Simulation summary

BaCaAuSi₃ (space group Fmmm, no. 69)
functional: r²SCAN
interband ε2 (0.5 eV): 25
interband ε2 (0.75 eV): 21
interband ε2 (1 eV): 10
interband ε2 (1.25 eV): 8.5
interband ε2 (1.5 eV): 10
interband ε2 (2 eV): 14

SrZn₂In₂ (space group I4/mmm, no. 139)
functional: r²SCAN
interband ε2 (3 eV): 15
interband ε2 (5 eV): 3.7

ordered Hf₀.₅Zr₀.₅Co (space group Fm3̄m, no. 225)
functional: r²SCAN
interband ε2 (0.5 eV): 20
interband ε2 (0.75 eV): 21
interband ε2 (1 eV): 19
interband ε2 (1.25 eV): 14
interband ε2 (1.5 eV): 12
interband ε2 (2 eV): 15

AgSnTe₂ (space group R3̄m, no. 166)
functional: r2SCAN+rVV10
interband ε2 (0.5 eV): 2.3
interband ε2 (0.75 eV): 2.3
interband ε2 (1 eV): 3.1
interband ε2 (1.25 eV): 7.6
interband ε2 (1.5 eV): 27
interband ε2 (2 eV): 12

La₅AlS₄ (space group I4/m, no. 87)
functional: r2SCAN+rVV10
interband ε2 (0.5 eV): 42
interband ε2 (0.75 eV): 24
interband ε2 (1 eV): 25
interband ε2 (1.25 eV): 17
interband ε2 (1.5 eV): 11
interband ε2 (2 eV): 7.1

Sc₈RhGa₃ (space group P6₃mc, no. 186)
functional: r²SCAN
interband ε2 (3 eV): 13
interband ε2 (5 eV): 7.7

Mg₃ZnGa₃ (space group C2/m, no. 12)
functional: r²SCAN
interband ε2 (0.5 eV): 87
interband ε2 (0.75 eV): 51
interband ε2 (1 eV): 35
interband ε2 (1.25 eV): 28
interband ε2 (1.5 eV): 30
interband ε2 (2 eV): 33

Ba2PdS3 (space group Immm)
functional: r2SCAN+rVV10
interband ε2 (0.5 eV): 0.72
interband ε2 (0.75 eV): 2.9
interband ε2 (1 eV): 4.7
interband ε2 (1.25 eV): 5.9
interband ε2 (1.5 eV): 2.7
interband ε2 (2 eV): 1.7

NbMn₃Rh₄ (space group P4/mmm, no. 123)
functional: r²SCAN
interband ε2 (3 eV): 19
interband ε2 (5 eV): 12

Cu2Sb-type Mn₂Sb
functional: r²SCAN
interband ε2 (3 eV): 11
interband ε2 (5 eV): 10

ZnInSb (space group Pnma, no. 62)
functional: r2SCAN+rVV10
interband ε2 (3 eV): 19
interband ε2 (5 eV): 3.8

Ca2Ni3RuGe4 (space group P-4m2)
functional: r²SCAN
interband ε2 (3 eV): 8.4
interband ε2 (5 eV): 7.8

PdGe (space group P63/mmc)
functional: r²SCAN
interband ε2 (0.5 eV): 34
interband ε2 (0.75 eV): 30
interband ε2 (1 eV): 29
interband ε2 (1.25 eV): 22
interband ε2 (1.5 eV): 15
interband ε2 (2 eV): 11

Rh₂PdZn₃ (space group Cmmm, no. 65)
functional: r²SCAN
interband ε2 (3 eV): 11
interband ε2 (5 eV): 4.8

Y₃In₂Al (space group Cmmm, no. 65)
functional: r²SCAN
interband ε2 (3 eV): 12
interband ε2 (5 eV): 5.1

Sr₂CuGe₃ (space group Fmmm, no. 69)
functional: r²SCAN
interband ε2 (0.5 eV): 16
interband ε2 (0.75 eV): 18
interband ε2 (1 eV): 14
interband ε2 (1.25 eV): 13
interband ε2 (1.5 eV): 11
interband ε2 (2 eV): 18

Ir₃Zn₅ (space group Cmmm, no. 65)
functional: r²SCAN
interband ε2 (0.5 eV): 102
interband ε2 (0.75 eV): 45
interband ε2 (1 eV): 30
interband ε2 (1.25 eV): 23
interband ε2 (1.5 eV): 18
interband ε2 (2 eV): 19

pyrite-type NiAs2 (space group Pa-3)
functional: r²SCAN
interband ε2 (0.5 eV): 11
interband ε2 (0.75 eV): 25
interband ε2 (1 eV): 26
interband ε2 (1.25 eV): 31
interband ε2 (1.5 eV): 41
interband ε2 (2 eV): 38

Rh3PdB2 (space group Pm)
functional: r²SCAN
interband ε2 (0.5 eV): 100
interband ε2 (0.75 eV): 46
interband ε2 (1 eV): 32
interband ε2 (1.25 eV): 27
interband ε2 (1.5 eV): 24
interband ε2 (2 eV): 17

Ni₂IrPdSi₂ (space group P4mm, no. 99)
functional: r²SCAN
interband ε2 (0.5 eV): 12
interband ε2 (0.75 eV): 19
interband ε2 (1 eV): 15
interband ε2 (1.25 eV): 19
interband ε2 (1.5 eV): 28
interband ε2 (2 eV): 20

CaAgAl₃ (space group I4mm, no. 107)
functional: r²SCAN
interband ε2 (0.5 eV): 33
interband ε2 (0.75 eV): 15
interband ε2 (1 eV): 17
interband ε2 (1.25 eV): 22
interband ε2 (1.5 eV): 20
interband ε2 (2 eV): 25

ZrFe₄Sb (space group F4̄3m, no. 216)
functional: r²SCAN
interband ε2 (0.5 eV): 34
interband ε2 (0.75 eV): 33
interband ε2 (1 eV): 42
interband ε2 (1.25 eV): 54
interband ε2 (1.5 eV): 41
interband ε2 (2 eV): 31

AgZn4 (space group Immm)
functional: r²SCAN
interband ε2 (3 eV): 9.8
interband ε2 (5 eV): 2.1

Y₃CuZn₂ (space group Cmmm, no. 65)
functional: r²SCAN
interband ε2 (3 eV): 11
interband ε2 (5 eV): 5.6

Hf₃RuGa₃ (space group Cmcm, no. 63)
functional: r²SCAN
interband ε2 (3 eV): 13
interband ε2 (5 eV): 9.8

Y₈NSe₃S₃ (space group R3̄m, no. 166)
functional: r²SCAN
interband ε2 (0.5 eV): 51
interband ε2 (0.75 eV): 50
interband ε2 (1 eV): 30
interband ε2 (1.25 eV): 23
interband ε2 (1.5 eV): 18
interband ε2 (2 eV): 9.3

RhAuGe2 (space group R-3m)
functional: r²SCAN
interband ε2 (0.5 eV): 44
interband ε2 (0.75 eV): 29
interband ε2 (1 eV): 21
interband ε2 (1.25 eV): 19
interband ε2 (1.5 eV): 18
interband ε2 (2 eV): 19

Au6ZnBi (space group P4/mmm)
functional: r²SCAN
interband ε2 (0.5 eV): 120
interband ε2 (0.75 eV): 69
interband ε2 (1 eV): 40
interband ε2 (1.25 eV): 36
interband ε2 (1.5 eV): 27
interband ε2 (2 eV): 15

HfPdSb (space group Pnma, no. 62)
functional: r²SCAN
interband ε2 (3 eV): 16
interband ε2 (5 eV): 8.8

Y₅Bi₄Te (space group I4/m, no. 87)
functional: r2SCAN+rVV10
interband ε2 (3 eV): 12
interband ε2 (5 eV): 9.0

YCu₁₁Zn (space group C2/m, no. 12)
functional: r²SCAN
interband ε2 (3 eV): 11
interband ε2 (5 eV): 4.6

Ti₃PdN (space group Imma, no. 74)
functional: r²SCAN
interband ε2 (3 eV): 16
interband ε2 (5 eV): 8.3